{"compound": "MgSiF6 (magnesium fluorosilicate)", "space_group": "#225", "method": "PBE0", "calculated Eg^dir [eV]": 10.75, "mass per unit volume [g cm⁻³]": 2.80, "formation energy with respect to competing phases [meV/atom]": -40}
{"compound": "Ti2HfS6", "space_group": "#162", "method": "HSE06", "calculated Eg^dir [eV]": 1.61}
{"compound": "NbZrN3", "space_group": "#161", "method": "r2SCAN", "calculated Eg^dir [eV]": 1.78}
{"compound": "LiZn2AlTe4", "space_group": "I-42m", "method": "HSE06", "calculated Eg^dir [eV]": 2.62}
{"compound": "Ar2NaIF6", "space_group": "#225", "method": "HSE06", "calculated Eg^dir [eV]": 5.40}
{"compound": "Mo2K3Br3Cl6", "space_group": "#1", "method": "r2SCAN+U+rVV10", "calculated Eg^dir [eV]": 3.37}
{"compound": "InAg2BSe4", "space_group": "#82", "method": "r2SCANh", "calculated Eg^dir [eV]": 1.68, "mass per unit volume [g cm⁻³]": 5.84, "formation energy with respect to competing phases [meV/atom]": 29}
{"compound": "In2Te3 (indium(III) telluride)", "space_group": "#44", "method": "HSE06", "calculated Eg^dir [eV]": 0.97, "experimental value": "In2Te3 (F-43m): smallest direct gap = 1.14 eV (298 K)"}